We ran r²SCAN+rVV10 on O4 Sn3 Sr1 [#8] and found that its computed direct band gap is 1.127 eV.